DFT results

SrCaSF₂ [I4mm, no. 107] (SL with (m, n) = (1, 1)) was studied in DFT (PBEsol), where its volume per atom equals 17.5 Å³/atom.
Within r2SCAN meta-GGA, Cu₂MnSnTeSe₃ [Cm, no. 8] is found to have a magnetic moment per atom of 0.62 Bohr magnetons per atom.